DFT results

crystal, symmetry, lab value, functional, result
W2MoSe4S2, P3m1, -, r2SCAN+D4, magnetization M 0.0 μ_B/atom
Ti4In2BC, P-3m1, -, r2SCAN meta-GGA, enthalpy of formation -0.6 eV atom⁻¹
Pd3Hg2, I4/mmm, -, r2SCAN+rVV10, atomic volume 17 Å³ per atom
PtGaSe, P21/c, -, r2SCAN meta-GGA, atomic volume 19 Å³ per atom
Na4UOS4, I4/m, -, r2SCAN meta-GGA, atomic volume 25 Å³ per atom
Zn2(NH2)F3, C2, -, r2SCAN+rVV10, static dielectric constant 10
LiPt2Cu, Imma, -, r2SCAN meta-GGA, atomic volume 14 Å³ per atom
SrMgBiH, P3m1, -, DFT (PBEsol), enthalpy of formation -0.6 eV atom⁻¹
RhIrO4, Pmn21, -, r2SCAN meta-GGA, "flat-surface solar absorptance 62 %; T_vis (daylight, 200 nm thick film) 3 %"
NaTlCl2, Fd-3m, -, r2SCAN+rVV10, atomic volume 27 Å³ per atom
Na2P2O3S3, P1, -, r2SCAN+rVV10, crystal density 2.18 g/cm^3; energy relative to the most stable decomposition products 51 meV per atom; atomization energy per atom 4.23 eV atom⁻¹
K2TeSe2, Pmmn, -, HSE06 hybrid DFT, calculated minimum direct band gap 1.62 eV
Ge2Se3Cl2, Imm2, -, r2SCAN+D4, calculated E_gap 1.4 eV
NaAlP2O7, P21/c, -, r2SCAN+rVV10, minimum optical phonon frequency at q = 0 14 cm⁻¹; max. Gamma-point phonon frequency (incl. LO/TO splitting) 1327 cm⁻¹
Cu4O(SO4), I-4, -, r2SCAN+D4, crystal density 5.05 g/cm^3
alpha-NaOH, -, density = 2.03 g/cm³, PBE0, calculated minimum direct band gap 5.36 eV; crystal density 2.01 g/cm^3